First-principles data

| formula | symmetry | method | result |
|---|---|---|---|
| triclinic SnI2Cl6 | #2 | r2SCAN+rVV10 | mean atomic volume 30.6 Å³ per atom |
| hexagonal ZrMoP | #189 | DFT (PBE) | lowest intraband plasma frequency over all polarization directions 1.77 eV; ħω_p (largest principal component) 2.82 eV; root-mean-square band velocity at EF 2.63 10⁵ m/s; resistivity × mean free path (ρλ) 29.7 10⁻¹⁶ Ω m²; ρ × λ (best axis) 18.7 10⁻¹⁶ Ω m²; highest ρλ among the transport axes 42.3 10⁻¹⁶ Ω m² |
| cubic MgRh2In | #225 | r2SCAN meta-GGA | mean atomic volume 15.6 Å³ per atom |
| hexagonal CuGa3O5 | #187 | r2SCAN meta-GGA | magnetic moment per atom 0.00 Bohr magnetons per atom |